crystal, system, method, remark, result
reaction N2H4* → 2 NH2* on Ru(0001) precovered with 2.0 tmm per nm², "1.02 nm² cell, tmm: trimethylenemethane", rev-vdW-DF2, this method missed its lab check on clean surfaces' barriers, activation energy (E_a) relative to the adsorbed reactant state 0.29 eV; reverse activation barrier from the separately adsorbed products 2.12 eV; difference in gas-referenced transition-state energy between the covered and clean surfaces (covered − clean) 0.39 eV
surface decomposition of COOH* to CO₂* + H* on the Al termination of Ni₂Al₃(101̄1), -, RPBE//rev-vdW-DF2, -, activation energy (E_a) relative to the adsorbed reactant state 1.14 eV